With PBEsol, we obtain for intermetallic WCo [R-3m, #166] a net magnetic moment μ of 0.22 μ_B/atom.
Calculations on Fe4As (iron arsenide) [Pm-3m, #221] with r²SCAN yield a net magnetic moment μ of 2.28 μ_B/atom.
With AM05, we obtain for MnCoTe2 (manganese cobalt telluride) [Pmma, #51] a net magnetic moment μ of 0.64 μ_B/atom.
With HSEsol, we obtain for TiBiAl2O6 (titanium bismuth aluminum oxide) [R3, #146] a net magnetic moment μ of 0.10 μ_B/atom.
Experimentally, unstrained EuS (rock-salt, Fm-3m) has a saturation moment per atom of 3.44 μB. With TPSS, we obtain for rocksalt europium sulphide (+1.6% uniaxial deformation along [111], cell otherwise fixed) a net magnetic moment μ of 3.47 μ_B/atom.
With PBEsol, we obtain for Ba2Fe2OS2F2 [I4/mmm, #139] (uniaxial [001] strain of -1.2%) a net magnetic moment μ of 0.84 μ_B/atom.
With PBEsol, we obtain for ZrTi2CrC4 (zirconium titanium chromium carbide) [C2/m, #12] ((001) plane strained biaxially by -1%) a net magnetic moment μ of 0.13 μ_B/atom.
Calculations on CsMoF3 (cesium molybdenum fluoride) [Pm-3m, #221] with PBEsol yield a net magnetic moment μ of 0.77 μ_B/atom.
Calculations on In2MnSnTe4 (indium manganese tin telluride) [I-42m, #121] with rSCAN yield a net magnetic moment μ of 0.00 μ_B/atom.
With r²SCAN, we obtain for MgNi2Ge2O8 [P-3c1, #165] a net magnetic moment μ of 0.00 μ_B/atom.
With PBE, we obtain for NiZnNI [R3m, #160] a net magnetic moment μ of 0.43 μ_B/atom.
With PW91, we obtain for Fe3GaB (iron gallium boride) [Pm-3m, #221] (ferromagnetic (111) sheets with alternating magnetization) a net magnetic moment μ of 0.00 μ_B/atom.